Calculated properties

Task: estimate the B3LYP result for α-AuO2F6 (pressure: 4 GPa).
Answer: calculated band gap Eg 2.5 eV

Q: What does r²SCANh give for TiClI3 [P63mc] (at 1.5 GPa)?
A: The calculated band gap Eg is 2.5 eV.

Q: What does DD-RSH-CAM give for Ca2NCl [P63/mmc]?
A: The calculated band gap Eg is 4.5 eV.

Task: estimate the PBE0 result for orthorhombic Na2GeBr2Cl2 [No. 65] (+1% uniaxial strain parallel to [010]).
Answer: calculated band gap Eg 4.4 eV

Task: estimate the HSE06 result for hexagonal Fe3Cu3Sb2As [No. 174] (remark: not the ground state).
Answer: calculated band gap Eg 0.0 eV

Task: estimate the RS-DDH result for rhombohedral CsBrF2 [No. 166] (+1.5% biaxial strain in (0001), no Poisson relaxation).
Answer: calculated band gap Eg 6.8 eV

Task: estimate the r2SCAN result for cubic CaCu5 [No. 216] (keeping the LaCu5 lattice).
Answer: calculated band gap Eg 0.0 eV

Task: estimate the r2SCAN result for trigonal CaTlSbBr6 [No. 149].
Answer: calculated band gap Eg 2.9 eV